Computed values

Q: What does r2SCAN+rVV10 give for La4Bi2N2S [C2/m]?
A: The electronic density of states N(EF) with SO coupling is 0.24 per eV per atom.

Task: estimate the r2SCAN result for intermetallic Zr3AuIn2 [P4/mmm].
Answer: ħω_p (intraband, unscreened) 4.30 eV, lowest principal unscreened plasma frequency 3.62 eV, lowest-energy plasmon 14.00 eV, solar absorptance at zero transmittance 44 %, daylight transmittance of a 10 nm film 31 % and width of the photon-energy range with hyperbolic dispersion 0.00 eV

Task: estimate the r2SCAN result for the barium zinc fluoride BaZn2F6 [C2/m].
Answer: shear elastic modulus 20.1 GPa, Young modulus 53.9 GPa, Poisson ratio (ν) 0.34, crystal density 4.43 g/cm³, bulk modulus of elasticity 53.5 GPa and universal anisotropy 1.7

Q: What does r2SCAN give for intermetallic Fe2PdAu [P4/mmm]?
A: The spontaneous magnetization is 1.35 T and the spin polarization of the density of states at the Fermi level is -66 %.